According to SCAN, a sheet of 2H-WTe2 (P63/mmc) (2 layers) has a hole effective mass (harmonic mean over directions) of 0.384 m0.

At the HSE06@PBE level, Hf5ZrN6O3 (Cm) shows a calculated band gap E_g of 3.17 eV.

According to r²SCAN+D3(BJ), a sheet of δ-GaSe (P63mc) (4 layers) (remark: doubtful) has a m_e* of 0.15 m0.

At the HSE06+D3(BJ) level, Sb substituting for S (site 1 of 4) in InGa3S4 (P3m1) (1 in 16) shows a calculated HOMO-LUMO gap of 0.000 eV.

At the GGA-PBE level, a neutral Zr-site vacancy in HfZrTiN3 (P3m1, no. 156) (calculated in a cell of 24 atoms) shows an average outward relaxation of the first-neighbor shell around the defect of 0.057 angstrom and a maximum host-atom displacement of 0.117 angstrom.

At the r²SCAN level, Al2PAs (11-20) (R3m, no. 160) (t_film = 5.9 Å) (remark: doubtful: it includes the strain energy of another functional's geometry) shows a surface energy γ of 1.00 J/m2.

According to r²SCAN, Ga4AlP4As (Cm) has a unit-cell parameter a of 6.730 angstrom, a b lattice parameter of 3.885 angstrom and a c-axis lattice parameter of 16.03 angstrom.

According to GGA-PBEsol, NiAg (P4/mmm, no. 123) has a net magnetization of 0.14 Bohr magnetons per atom.